DFT results

Calculations on NiCoAg$_{10}$ in I4/mmm, no. 139 with DFT-PBEsol yield an isotropic aggregate V$_{S}$ of 1.930 km s⁻¹ and a θ$_{D}$^el of 258.7 K.
Calculations on SnPd$_{6}$Nb in P4/mmm, no. 123 with hybrid DFT (HSE06) yield a calculated energy gap of 0.0 eV.
With DFT (LDA), we obtain for epsilon-TiO a near-Fermi-level density of states (DOS, window half-width ≈ 0.2 eV) of 0.181 states/eV per atom.
With PBEsol+DMFT, we obtain for ordered Sr$_{0.5}$Ca$_{0.5}$Mn$_{2}$Ge$_{2}$ in Cmmm, no. 65 a maximum PM-phase persistent d-shell moment of 3.389 μ_B and a largest instantaneous d-electron local moment of 3.567 μ_B.
Calculations on Ga3InNAs3 in Amm2 with GFN1-xTB (tight binding) (remark: without LO-TO splitting) yield a highest-frequency Γ mode without LO–TO splitting of 297 cm^-1.
Calculations on In$_{2}$Sr$_{3}$O$_{5}$Se in P4/mmm, no. 123 with DFT (r2SCAN) (remark: without LO-TO splitting) yield a highest-frequency Γ mode without LO–TO splitting of 706 cm^-1.
With MACE-MPA-0 (machine-learned potential), we obtain for ordered Cd$_{0.5}$Zn$_{0.5}$S$_{0.25}$Se$_{0.75}$ in R3m, no. 160 a V/N of 26 A^3/atom.
With DFT (r2SCAN), we obtain for Ag$_{2}$BaP$_{4}$ in Fddd, no. 70 a heat of formation of -0.4 eV/atom.